DFT results

(110) Mn2FeNi surface [P4/mmm], 4.0 Å thick
functional: MACE-MPA-0 (machine-learned potential)
surface energy: 1.71 J/m²

(010) ordered Mg0.5Zn0.5O surface [Cm], 4.9 Å thick
functional: DFT (PBEsol)
electron affinity: 3.48 eV

CdZnTe2 [R3m]
functional: DFT (PBE)
energy of formation: -0.44 eV per atom

ordered In0.5Ga0.5AlO3 [R3]
functional: DFT (PBEsol)
remark: doubtful: it includes the strain energy of another functional's geometry
energy of formation: -2.37 eV per atom